compound	space group	system	method	lowest optical phonon frequency at Γ (PBEsol, negative if imaginary) [cm⁻¹]	PBEsol maximum zone-center phonon frequency without the nonanalytic term [cm⁻¹]	PBEsol-calculated frequency of the lowest-lying cell-doubling phonon (negative for an unstable mode) [cm⁻¹]	largest imaginary phonon frequency from PBEsol (shown as negative, 0 if none) [cm⁻¹]	upper edge of the PBEsol phonon spectrum [cm⁻¹]	average phonon frequency (PBEsol) [cm⁻¹]
anti-K2NiF4-type K4OBr2	-	element: K	PBEsol, harmonic	45	282	10	0	333	115
Cs2ZrI6	Fm-3m	element: Cs	PBEsol, harmonic	13	180	15	0	207	68